| crystal | symmetry | functional | remark | near-Fermi-level density of states (DOS, window half-width ≈ 0.2 eV) [states/eV per atom] |
|---|---|---|---|---|
| Ti2S3Se | P3m1 | rev-vdW-DF2 | doubtful | 0.205 |